Computed values

* am-InGaZnO4, Zn atom (with a share of the trapped electrons; neighbours O at 1.94 and 2.13 Å; H at 1.86 Å; nearest metal Ga at 2.46 Å; 1.75 Å from the defect) at an O vacancy holding one H (charge -1; as H on metal; the missing O was bonded to 1 In, 2 Ga and 1 Zn; nearest metals Zn at 1.8 Å, Ga at 2.2 Å, Ga at 2.4 Å, In at 2.5 Å and Ga at 2.9 Å): r²SCAN (remark: a learned potential made the glass; it may ionize in a larger cell; metals trap two of the electrons, and in HSE06 such forms are almost never as stable as charge +1; includes a lasting rearrangement of the glass) additional s electron count in the atom's sphere compared with its defect-free value 0.09
* amorphous Ga-Zn oxide (Ga:Zn = 1:1), Ga atom (with a share of the trapped electrons; neighbours O at 1.88, 1.90 and 1.94 Å; nearest metal Ga at 2.36 Å; 1.5 Å from the defect) at an O vacancy (charge 0; the missing O was bonded to 3 Ga; nearest metals Ga at 1.5 Å, Ga at 1.7 Å, Ga at 2.7 Å, Zn at 3.1 Å and Zn at 3.2 Å): r²SCAN (remark: a learned potential made the glass) additional s electron count in the atom's sphere compared with its defect-free value 0.11
* amorphous In-Ga-Zn oxide (In:Ga:Zn = 1:1:4), Zn atom (with a share of the trapped electrons; neighbours O at 1.99, 1.99 and 2.17 Å; nearest metal Ga at 2.51 Å; 1.54 Å from the defect) at an O vacancy (charge 0; the missing O was bonded to 1 Ga and 2 Zn; nearest metals Zn at 1.5 Å, Ga at 1.6 Å, Zn at 1.8 Å, Zn at 3.4 Å and In at 3.6 Å): r²SCAN (remark: a learned potential made the glass) additional s electron count in the atom's sphere compared with its defect-free value 0.06
* a-InGaZnO (In:Ga:Zn = 4:2:3), In atom (with a share of the trapped electrons; neighbours O at 2.08, 2.11 and 2.13 Å; nearest metal Zn at 2.63 Å; 3.43 Å from the defect) at interstitial H (charge -1; as a hydroxyl; nearest metals Zn at 2.3 Å, Zn at 2.3 Å, Zn at 2.5 Å, In at 2.7 Å and In at 3.1 Å): r²SCAN (remark: a learned potential made the glass; it may ionize in a larger cell; metals trap two of the electrons, and in HSE06 such forms are almost never as stable as charge +1) additional s electron count in the atom's sphere compared with its defect-free value 0.15
* a-InGaZnO (In:Ga:Zn = 1:1:2), In atom (with a share of the trapped electrons; neighbours O at 2.08, 2.26, 2.32 and 2.40 Å; nearest metal Zn at 2.64 Å; 3.47 Å from the defect) at interstitial H (charge -1; as a hydroxyl; nearest metals Zn at 2.3 Å, Zn at 2.4 Å, In at 2.5 Å, Ga at 2.6 Å and Ga at 2.8 Å): r²SCAN (remark: a learned potential made the glass; it may ionize in a larger cell; metals trap two of the electrons, and in HSE06 such forms are almost never as stable as charge +1) additional s electron count in the atom's sphere compared with its defect-free value 0.20
* a-InGaZnO (In:Ga:Zn = 5:1:6), Ga atom (with a share of the trapped electrons; neighbours O at 1.82, 1.91, 2.02 and 2.03 Å; nearest metal In at 2.85 Å; 1.67 Å from the defect) at an O vacancy (charge 0; the missing O was bonded to 1 In, 1 Ga and 2 Zn; nearest metals Ga at 1.7 Å, In at 1.8 Å, Zn at 1.9 Å, Zn at 2.8 Å and Zn at 2.9 Å): r²SCAN (remark: a learned potential made the glass) additional s electron count in the atom's sphere compared with its defect-free value 0.04